crystal, symmetry, case, method, remark, Fermi contact hyperfine coupling of ¹²⁵Te [MHz], anisotropic ¹²⁵Te hyperfine constant b (A∥ = a + 2b) [MHz]
alpha-quartz SiO2, "P3221, No. 154", "substitutional Te on the O site (Te_O), charge +1, spin 1/2, about C1 symmetry, nucleus: Te with 2 Si at 2.45 to 2.47 Å, part of the defect and with the most spin", DD-PBE0 on HSE06 geometries, the isotropic part lacks core polarization, 342, -1061
β-Ga2O3, C2/m, "Te on O's site, charge +1, spin 1/2, on the O site with 3 Ga at a mean 1.91 Å, about Cs symmetry, nucleus: Te with 4 Ga at 2.51 to 3.11 Å and 2 O at 2.74 Å, part of the defect and with the most spin", DD-PBE0 on HSE06 geometries, this charge is never the stable one; the isotropic part lacks core polarization, -548, -832